DFT results

At the SCAN0 level, substitutional Ru on the Ga site in orthorhombic InGaAl2P4 in Pmm2 (substituted fraction x = 1/4) shows a total magnetic moment per cell of 1 μB and a largest single-site spin moment (m_max) of 0.550 μB.
According to DFT-PBEsol, neutral interstitial Cu in monoclinic NaAgV2O4F4 in P2/c (simulation box of 48 atoms) has a total magnetic moment per cell of 1 μB and a largest single-site spin moment (m_max) of 0.329 μB.
At the DFT-PBEsol level, substitutional Ge on the O site in rhombohedral LiLa2FeO6 in R-3 (substituted fraction x = 1/24) (remark: not the ground state) shows a total magnetic moment per cell of 14 μB and a largest single-site spin moment (m_max) of 2.926 μB.
At the r²SCAN+rVV10 level, a neutral vacant Cd site (site 3 of 3) in orthorhombic Cd3Se2Te in Fdd2 (simulation box of 24 atoms) (remark: doubtful) shows a total magnetic moment per cell of 0.487 μB and a largest single-site spin moment (m_max) of 0.107 μB.
According to DFT-r2SCAN, As substituting for Ge in thortveitite-type Sc2Ge2O7 in C2/m (1 in 8) has a total magnetic moment per cell of 1 μB and a largest single-site spin moment (m_max) of 0.209 μB.
At the r²SCAN+D3(BJ) level, substitutional W on the Mg site in zinc-blende MgSe in F-43m (substituted fraction x = 1/27) shows a total magnetic moment per cell of 4 μB and a largest single-site spin moment (m_max) of 2.507 μB.
According to optPBE-vdW, substitutional Zn on the Cr site in rhombohedral Na3CrH6 in R-3 (substituted fraction x = 1/7) has a total magnetic moment per cell of 19 μB and a largest single-site spin moment (m_max) of 2.843 μB.
At the DFT-r2SCAN level, a neutral Ba vacancy in Ba2RuH6 in Fm-3m (36-atom cell) shows a total magnetic moment per cell of 2 μB.